Computed values

LAK ΔSCF on r²SCAN geometries predicts that an O atom (neighbours In at 2.09 Å (which has 4 O), In at 2.15 Å (6 O), In at 2.16 Å (3 O); 2.3 Å from the defect) at an O vacancy (charge 0; the missing O was bonded to 2 In and 2 Zn; nearest metals In at 1.7 Å, Zn at 2.2 Å, In at 2.4 Å, Zn at 2.6 Å and Zn at 3.3 Å) in a-In-Zn-O (cation ratio In:Zn = 2:1) (remark: not checked against measurements; a learned potential made the glass) has a XPS chemical shift ΔEb of the O 1s level relative to its mean in the defect-free film of -0.11 eV. PBEsol predicts that polar orthorhombic (Pca21) ZrO2 with Ce on 6.25% of the cation sites ((001) film at 0% biaxial strain, one quasi-random Zr30Ce2O64 cell, uniform polarization reversal with the polar and spacer layers swapping roles) (remark: the same calculation in r2SCAN+rVV10 missed its lab check; real films switch at far lower fields) has a theoretical intrinsic coercivity from the steepest slope of the polarization-reversal path, forward of 8.7 MV/cm and a backward intrinsic coercive field (maximum-slope estimate from the switching path) of 8.2 MV/cm. HSE06 on r²SCAN geometries predicts that an In atom (bonded to 6 O; to 7 O without the defect; 3.23 Å from the defect) at interstitial H (charge -1; as a hydroxyl; nearest metals In at 2.3 Å, Zn at 2.4 Å, In at 2.5 Å, Zn at 2.5 Å and In at 2.7 Å) in amorphous In-Ga-Zn oxide (In:Ga:Zn = 4:1:1) (remark: such values missed their lab check, which had only other elements; a learned potential made the glass; it may ionize in a larger cell; metals trap two of the electrons, and in HSE06 such forms are almost never as stable as charge +1) has a ¹¹⁵In quadrupole coupling C_Q (eQV_zz/h) of 165 MHz. PBEsol + Boltzmann transport with a constant mean free path gives YNiC2 (Amm2, #38) (relaxed using the r2SCAN functional, a the shortest axis and c the longest) (remark: not checked against measurements; the lattice has imaginary phonons at 295 K in one or more functionals) a Δρ⊥/ρ0 (orbital, averaged over three axes, Bλ = 100 T·nm) of 0.49 %, a Δρ⊥/ρ0 (orbital, averaged over three axes, Bλ = 1000 T·nm) of 23 %, an orbital Δρ∥/ρ0 averaged over three axes at Bℓ = 100 T·nm of 0.21 % and an orbital Δρ∥/ρ0 averaged over three axes at Bℓ = 1000 T·nm of 12 %. LAK on r²SCAN geometries predicts that an In atom (bonded to 6 O; 3.25 Å from the defect) at interstitial H (charge -1; as H on metal; nearest metals Zn at 1.6 Å, Zn at 1.8 Å, Ga at 2.6 Å, Zn at 2.7 Å and In at 3.2 Å) in amorphous InGaZnO4 (remark: such values missed their lab check, which had only other elements; a learned potential made the glass; usually not the lowest form at this charge) has a ¹¹⁵In quadrupole coupling C_Q (eQV_zz/h) of -196 MHz. r²SCAN ΔSCF on HSE06 geometries predicts that an O atom (bonded to 1 Si at 1.62 Å and 1 Hf at 2.03 Å with an angle of 124°; 2.9 Å from the defect's centre; 0.8 Å into the amorphous HfO2 from the SiO2/HfO2 interface nearest the channel's upper face) at an O vacancy (charge 0; 1.6 Å into the amorphous SiO2 from the SiO2/HfO2 interface nearest the channel's upper face) in a stack of HfO2/SiO2 bilayer on (110) silicon (remark: atoms' shifts narrowly missed their lab check; one small model of the interface) has an O 1s chemical shift relative to the same atom in the absence of the defect of 0.10 eV. r²SCAN on HSE06 geometries gives a substitutional platinum impurity at the zinc site in wurtzite zinc oxide (charge +1, spin 1/2, about Cs symmetry, nucleus: O with 4 Zn at 1.97 to 1.98 Å, 5.2 Å from the atom with the most spin, mean of 2 alike) an eQV_zz/h at the ¹⁷O nucleus of 0.16 MHz and a spin-up minus spin-down electron count in the atom's Voronoi cell of 0.009 electrons. r²SCAN+rVV10 gives the band of the symmetric Si-C stretch of CH3 bonded to Si (mixed with the motion of the slab's own bonds; one mode per cell) at the reacting site after the step O-H* + SiMe3(NMe2) → O-SiMe2(NMe2)* + CH4 on amorphous SiO2 with 4.1 OH per nm² (1.5 nm² cell) (remark: one small patch, and a learned potential made the glass; the product may have lower forms) a ⟨d⟩ of the stretching bonds of 1.852 Å. r²SCAN-D4/SMD//B3LYP-D4 gives the aqueous-phase peracetic acid oxidation of the Si-Sn bond in a Si(OH)3-SnH3 cluster representing SiGeSn (with 3 extra water molecules treated explicitly, 1 mol L⁻¹ etchant, oxidation via a multistep mechanism) (remark: this method missed its lab check) a G(product complex) − G(separated reactants) at 25 °C of -454.7 kJ mol⁻¹. r²SCAN+rVV10 predicts that Si(100)(2×1)-Cl (one Cl atop each dimer atom) with 3.4 F per nm² substituted for Cl (1.18 nm² slab cell) (remark: from a provisional projection) has an average F–Si ICOHP of added F bonded to 1 Si of -8.16 eV and a mean F-Si bond order (ICOBI) for added F bonded to 1 Si of 0.67. LC-ωPBE-D3(BJ)/SMD//B3LYP-D4 gives the aqueous reaction H2O + H9N3O2Si3 (SMILES O[Si]1(O)N[SiH2]N[SiH2]N1) → Si(OH)3(NHSiH2NHSiH2NH2) (1 M in pure H2O, no dissociation, no explicit solvent waters) (remark: checked against only a few measurements) a ΔrG(25 °C) of -25.5 kJ mol⁻¹. r2SCAN gives an O atom (bonded to 2 In and 1 Ga; 3.91 Å from the defect) at an O vacancy holding two H (charge 0; as two H on metals; the missing O was bonded to 1 In and 2 Ga; nearest metals Ga at 1.9 Å, Ga at 2.0 Å, In at 2.2 Å, In at 3.2 Å and Ga at 3.2 Å) in a-In-Ga-O (cation ratio In:Ga = 1:1) (remark: such values missed their lab check; a learned potential made the glass) a ¹⁷O NMR quadrupolar coupling parameter C_Q of 5.09 MHz and an asymmetry parameter of the nuclear quadrupole interaction of 0.54. HSE06 predicts that an O vacancy with added NH near the interface of amorphous Al2O3 on amorphous InGaZnO4 (0.2 Å into the amorphous InGaZnO4 from interface 1) (remark: one site in one model; a metastable level; the glass itself may hold the carrier; the passivant doesn't stay bonded at the defect; includes a wider rearrangement of the stack; an unsure charge correction; this method missed its lab check) has a thermodynamic transition level ε(+3/+2) relative to the valence band maximum of amorphous InGaZnO4 of 2.14 eV. r²SCAN-D4//rev-vdW-DF2 predicts that solid Os(C7H8)(C6H8) (C7H8 has SMILES Cc1ccccc1, C6H8 has SMILES C1=CCCC=C1) (molecular crystal, space group P-1, 2 formula units per primitive cell, hypothetical packing copied from the Ru analogue) (remark: the same calculation in rev-vdW-DF2 missed its lab check on differences between like compounds) has a static-lattice sublimation energy of 95.2 kJ mol⁻¹, a molar enthalpy of sublimation at T = 298 K of 89.6 kJ mol⁻¹ and a D4 vdW part of the vibrationless sublimation energy of 63.3 kJ mol⁻¹. r2SCAN predicts that an In atom (bonded to 5 O and 1 H; to 6 O without the defect; 2.00 Å from the defect) at an O vacancy holding two H (charge +2; as one H on metal and a hydroxyl; the missing O was bonded to 3 In; nearest metals In at 1.8 Å, In at 2.2 Å, In at 2.3 Å, In at 3.7 Å and In at 3.7 Å) in a-In-Ga-O (cation ratio In:Ga = 3:1) (remark: such values missed their lab check, which had only other elements; a learned potential made the glass) has a ¹¹⁵In quadrupole coupling C_Q (eQV_zz/h) of 137 MHz and an asymmetry parameter of the nuclear quadrupole interaction of 0.55. ωB97M-V//ωB97X-D3(BJ) gives the gas-phase dissociative electron attachment e⁻ + SiMe3(OiPr) → SiMe2(OiPr)⁻ + CH3 (remark: not checked against measurements) a thermochemical reaction threshold ΔE(0 K) of 3.00 eV. transition-state theory on r²SCAN+rVV10 gives the reaction MoOF4 → MoF4* + O* at a full inhibitor layer of acetylacetone (enol) (bound by Hacac → C5H7O2* + ½ H2; 2.7 per nm²) on clean W(110) (at a gas pressure of 10 Pa, in a 1.48 nm² simulation cell) (remark: not checked against measurements; from a constrained structure, not a true saddle; the adsorbed precursor is ionized, so this holds only at about one per cell; the product can fall back, so it assumes a further step that takes 1 s; with estimated vibrations) a log10 of the site-normalized net reaction rate in s⁻¹ at 250 °C, with competing channels neglected of -4.0, a log10 of the site-normalized net reaction rate in s⁻¹ at 400 °C, with competing channels neglected of -3.4 and a log10 of the site-normalized net reaction rate in s⁻¹ at 550 °C, with competing channels neglected of -4.1. scalar-relativistic r²SCAN gives an isolated pair of neutral Be and Cr atoms (lowest electronic state found, the interaction energy over the bare nuclei's repulsion) (remark: not checked against measurements) a screening function χ at an internuclear separation of 0.07 Å of 0.610, a screening function χ at an internuclear separation of 0.1 Å of 0.513, a screening function χ at an internuclear separation of 0.125 Å of 0.451, a screening function χ at an internuclear separation of 0.15 Å of 0.400, a screening function χ at an internuclear separation of 0.2 Å of 0.315 and a screening function χ at an internuclear separation of 0.25 Å of 0.247. r²SCAN-D4//ωB97X-D3(BJ) predicts that gaseous Mo(NtBu)Me⁻ (triplet, anion of: (tert-butylimido)(methyl)molybdenum) has a quintet–triplet electronic energy gap (EQ − ET) of 0.07 eV. LAK on r²SCAN geometries predicts that an O atom (bonded to 1 In and 2 Ga; 3.10 Å from the defect) at an O vacancy (charge 0; the missing O was bonded to 2 In and 2 Zn; nearest metals In at 1.3 Å, In at 1.8 Å, Zn at 2.3 Å, Zn at 2.7 Å and Ga at 3.5 Å) in amorphous In-Ga-Zn-O (In:Ga:Zn = 2:1:1) (remark: such values missed their lab check; a learned potential made the glass; includes a lasting rearrangement of the glass) has a ¹⁷O NMR quadrupolar coupling parameter C_Q of 4.73 MHz. RPBE predicts that a Ge dangling bond (backed by three Ge) near the interface of nitrided GeO2 on Ge(001) (0.9 Å into the Ge from interface 2, total charge 0, reaction: Ge• + H2 → Ge-H + H) (remark: one path at one site in one model; the released atom ends up bonded, not free; not checked against measurements) has a forward barrier height of 1.86 eV, a reverse barrier of 0.87 eV and an energy of reaction (final minus initial state) of 0.99 eV. r²SCAN ΔSCF on r²SCAN+rVV10 geometries gives a Si atom (in Cl2Si2; bonded to Cl and Si, and to 2 Si and 2 Ti of the surface; one of 2 alike) of reacted Si2Cl6 (split into Cl2Si2 (on Si and Ti), 3 × Cl (on Ti) and Cl (on Si and Ti)) on bare C54-TiSi2(001) (coverage 0.64 per nm²) (remark: not checked against measurements; the thin slab distorts; the surface is metastable, as it has a lower form; other products may be lower) a work-function-corrected Si 2p3/2 BE shift (adsorbate-free surface Φ added) relative to Si bonded to 3 Cl and Si in gas-phase Si2Cl6 of -5.64 eV, an initial-state component of the Si 2p3/2 binding-energy shift with respect to Si bonded to 3 Cl and another Si in the free Si2Cl6 molecule (vacuum-referenced by adding the adsorbate-free surface's work function) of -2.59 eV and a final-state contribution to the Si 2p3/2 core-level shift relative to Si bonded to 3 Cl and Si in gas-phase Si2Cl6 after adding the work function of the adsorbate-free surface of -3.05 eV. B2GP-PLYP-D3(BJ)//ωB97X-D3(BJ) predicts that gaseous RhCp(SMe2) (name: (cyclopentadienyl)(dimethyl sulfide)rhodium) (remark: a ground state's spin is unsure) has a singlet–triplet electronic energy gap (ES − ET) of -0.13 eV. HSE06 (partly with r²SCAN force constants) + T-matrix and Boltzmann transport predicts that a substitutional hydrogen impurity at the carbon site in 3C-silicon carbide (neutral, off-center H, 1 unpaired electron, defect concentration 1×10²⁰ cm⁻³, 300 K, RTA) (remark: the same calculation in r2SCAN missed its lab check; leaves out scattering by the defect's spin or reorientation; may not be converged in the phonon mesh; from a small supercell, whose images affect the defect strongly) has a frequency below which phonons carry 50% of the heat of 1.9 THz and a phonon mean free path Λ corresponding to a normalized cumulative thermal conductivity of 50% of 2800 nm.